DFT results

Q: What does DD-PBE0 on HSE06 geometries give for Mg on Ti's site next to a vacancy of O in rutile TiO2 (P42/mnm) (charge +1, spin 1/2, about C1 symmetry, nucleus: Ti with 6 O at 1.82 to 2.24 Å, 2.24 Å from the atom with the most spin) (remark: this charge is never the stable one)?
A: The isotropic ⁴⁷Ti hyperfine coupling a is 1.82 MHz, the axial ⁴⁷Ti hyperfine coupling b (A∥ = a + 2b) is -0.09 MHz, the quadrupole coupling eQVzz/h of ⁴⁷Ti is -21.3 MHz and the net spin on the atom (in its Voronoi cell) is -0.014 electrons.